| Compound | Space group | Case | Theory | Result |
|---|---|---|---|---|
| Y2AgSn | Amm2 | 119Sn Mössbauer spectrum | DFT (r2SCAN) | Sn IS vs. CaSnO3 or SnO2 1.76 mm/s; Sn Mössbauer ΔEQ 0.40 mm/s; Vzz(Sn) -4.77 ×10²¹ V/m²; EFG asymmetry (Sn) 0.07 |
| SnNiEr | Pnma, no. 62 | 119Sn Mössbauer spectrum | DFT (r2SCAN) | Sn IS vs. CaSnO3 or SnO2 1.63 mm/s; Sn Mössbauer ΔEQ -0.88 mm/s; Vzz(Sn) 10.6 ×10²¹ V/m²; EFG asymmetry (Sn) 0.08 |
| SnAuLu | F-43m, no. 216 | 119Sn Mössbauer spectrum | DFT (r2SCAN) | Sn IS vs. CaSnO3 or SnO2 1.67 mm/s; Sn Mössbauer ΔEQ 0.00 mm/s |